Computed values

- bare θ-TaN(0001), ending in Ta, surface Ta atom (bonded to H and 3 N, and to O of the adsorbate; level with the adsorbate-free surface's top heavy atom; one of 2 alike) beside reacted EtOH (split into C2H5O (on Ta) and H (on Ta)), adsorbed at a surface density of 1.12 × 10¹⁴ per cm²: RPBE ΔSCF on r²SCAN+rVV10 geometries (remark: its lab check passed, but had no case like this; the surface is metastable, as it has a lower form; other products may be lower) Ta 4f7/2 core-level shift with respect to the substrate line -0.36 eV